DFT results

At the RPBE//rev-vdW-DF2 level, the splitting of adsorbed BHN(C(CH3)(NCH3))(CH3) into surface-bound BH and N,N'-dimethylacetamidinate fragments on the (111) face of rhodium (Me-amd: N,N'-dimethylacetamidinate) (remark: only an estimate, as no saddle converged) shows an activation energy from the adsorbed reactant of 0.49 eV.
According to rev-vdW-DF2, direct dissociation of CN* to adsorbed C and adsorbed N over Ru(0001) (remark: this method missed its lab check; the barrier may be too low, as DFT didn't follow the whole path) has an activation energy from the adsorbed reactant of 1.36 eV.
According to RPBE//rev-vdW-DF2, the reaction SiH3SiH2* → SiH3* + SiH2* on Mo(110) (remark: the saddle is mainly another motion than the bond's breaking; further bonds break past the saddle) has an activation energy from the adsorbed reactant of 0.44 eV.
At the RPBE//rev-vdW-DF2 level, the reaction SiCl* → Cl* + Si* on Ir(111) shows an activation energy from the adsorbed reactant of 1.21 eV.
At the optB88-vdW//rev-vdW-DF2 level, CCCCC* → CCC* + C2* on Al/Ni-terminated NiAl(110) (remark: the same calculation in rev-vdW-DF2 missed its lab check) shows an activation energy from the adsorbed reactant of 1.17 eV.